P substituting for Se (site 2 of 4) in Cd5ZnSe4Te2 in P3m1 (1 in 16) was studied in HSE06, where its calculated largest eigenvalue gap in the neighborhood of the Fermi level equals 1.308 eV and its calculated E_LUMO − E_HOMO equals 0.000 eV.

Iron at the platinum position in CsHPtF6 in C2, No. 5 (site fraction 1/4) was studied in HSE06, where its energy of substitution equals -3.3 eV.

Within SevenNet-l3i5 (machine-learned potential), Ti4SnTe8 in F-43m is found to have a lowest q = 0 optical phonon frequency ν_opt (minus sign if imaginary) of 24.13 cm^-1.

Within LDA, AlGaS3 in Pnma, No. 62 (remark: doubtful: it includes the strain energy of another functional's geometry) is found to have a ΔH_f of -1.0 eV per atom.

A neutral Ti vacancy in TiNb2Ru4Al in R-3m (32-atom cell) was studied in r²SCAN+SOC, where its N(E) within ~0.4 eV of E_F equals 0.184 states/eV per atom.

The (101) surface of Rb2PdI6 in I4/m (19.0 Å film) was studied in r2SCAN, where its ionisation energy equals 5.8 eV.

double perovskite ReCoBa2O6 was studied in vdW-DF2 (remark: not the ground state), where its maximum site-projected spin moment equals 2.185 μ_B.

A neutral selenium vacancy in a sheet of ScSeCl (36 atoms/cell) was studied in r2SCAN, where its calculated largest eigenvalue gap in the neighborhood of the Fermi level equals 1.414 eV and its calculated E_LUMO − E_HOMO equals 0.000 eV.

Within HISS, HfZrNb2Si2 in I4mm is found to have a N(E) within ~0.4 eV of E_F of 0.379 states/eV per atom.

Within PET-OMat-S (machine-learned potential), In2Ga2NiLu3Ge in Amm2, No. 38 is found to have a transverse elastic wave velocity in the polycrystal of 2.301 km s⁻¹ and a θ_D^el of 279.0 K.

Within r2SCAN, a neutral Sc-on-Ru antisite in Sc3RuAl2 in P4/mmm (24-atom cell) is found to have an average displacement of first-nearest-neighbor atoms away from the defect site of 0.124 Å and a maximum atomic displacement in the host lattice of 0.138 Å.

Within vdW-DF-cx, Zn substituting for Pt (7-fold site) in Nb4Pt5Sn5 in P1 (1 in 10) (remark: doubtful: the moment doesn't fit the electron count, so bands are partly filled on this k-mesh) is found to have a total magnetic moment per cell of 0.863 μ_B and a maximum site-projected spin moment of 0.249 μ_B.

Within OFR2, Se substituting for P (9-fold site) in CaRu6P4 in P-6m2 (1 in 12) is found to have a N(E) within ~0.4 eV of E_F of 0.552 states/eV per atom.

The (100) surface of SrCu3Ge2 in C2/m (14.2 Å film) was studied in r2SCAN, where its mean nearest-neighbour distance equals 2.536 Å, its slab thickness d between the centres of the outermost atoms equals 12.64 Å and its separation of the closest pair of atoms equals 2.329 Å.

The (010) face of TaSr2RbO5 in Immm, No. 71 (t_film = 12.5 Å) was studied in HSE06, where its ionisation energy equals 5.7 eV.

The (110) face of Au3V2 in P4/nmm, No. 129 (t_film = 4.6 Å) was studied in PBEsol (remark: not the ground state; doubtful: the cells may be in different spin or electronic states, so their differences needn't come from the stated change), where its N(E) within ~0.2 eV of E_F equals 1.109 states/eV per atom and its electron spin polarization in an energy window around E_F equals 21.22 %.

Within r²SCAN+rVV10, cadmium at the lead position in PbO2 in Pnma, No. 62 (Cd doping level: 6.25%) is found to have a N(E) within ~0.4 eV of E_F of 0.652 states/eV per atom.

Within PBEsol, ScIn4N5 in I4/m is found to have a lowest q = 0 optical phonon frequency ν_opt (minus sign if imaginary) of 138.1 cm^-1.

The (11-20) face of SnCdPb2Se4 in R3m, No. 160 (t_film = 10.5 Å) was studied in HSE06, where its calculated E_gap equals 1.1 eV.

Zn3Cu2 in Fdd2, No. 43 was studied in HSE06 (remark: doubtful: it includes the strain energy of another functional's geometry), where its ΔH_f equals -0.1 eV per atom. Experiment gives Zn3Cu2 (phase not stated) a formation enthalpy of -16 kcal/mol (298 K).

The (11-20) face of BiPtLa in P63mc, No. 186 (t_film = 7.1 Å) was studied in r2SCAN, where its ionisation energy equals 3.7 eV.

A neutral Cu-on-Te antisite (next to 3 Ag, 2 Sn and 1 Te) in AgCuSnTe3 in P21/m (24-atom cell) was studied in r2SCAN (remark: doubtful: the cells may differ in a second way, such as a distortion that only some of them made, so their differences needn't come from the stated change), where its maximum atomic displacement in the host lattice equals 0.603 Å.

Within PBEsol, F substituting for S in K2MoO3S in P-1 (1 in 4) (remark: doubtful: it relaxed to a cell whose proportions differ from the given one's by over 8%) is found to have an energy of substitution of -1.4 eV.

Zinc at the tantalum position (site 1 of 2) in β-TaBiO4 (site fraction 1/4) was studied in PBEsol, where its total magnetic moment per cell equals 1 μ_B and its maximum site-projected spin moment equals 0.179 μ_B.

Within r²SCAN+rVV10, a nanosheet of LiSO3F in C2/m, No. 12 (thickness 1 layer) is found to have a ΔH_f of -1.9 eV per atom.

Within PET-MAD-S 1.6+D3(BJ) (machine-learned potential), Ag2MgSiTe4 in I-42m, No. 121 is found to have a bulk modulus of 46 GPa.

Within PBEsol, O substituting for N (site 3 of 3) in Hf5NbN6 in P-6m2 (1 in 24) is found to have an energy of substitution of -0.9 eV.

Within vdW-DF, the (100) surface of Ir3Zn in I4/mmm (9.6 Å film) (remark: doubtful: it includes the strain energy of another functional's geometry) is found to have a γ_surf of 2.5 J/m^2.

Within HSE06, the (001) face of Cu2Au3 in C2/m, No. 12 (t_film = 4.5 Å) (remark: doubtful: the k-mesh, or the interpolation on it, may be too coarse) is found to have an E_vac − E_F of 4.6 eV.

A film, in (110) orientation, of Al3Sc2La (~12 Å thick, indexed on the ordered crystal's axes) was studied in SCAN+rVV10, where its N(E) within ~0.2 eV of E_F equals 0.509 states/eV per atom.

The (100) face of Tl2PdNaF6 in I4/mmm, No. 139 (t_film = 11.9 Å) was studied in r2SCAN, where its E_vac − E_F equals 5.5 eV.

Within LDA, a nanosheet of lizardite (Mg3H4Si2O9) in P31m, No. 157 (thickness 1 layer) (remark: doubtful) is found to have a CBM depth below vacuum of 0.3 eV.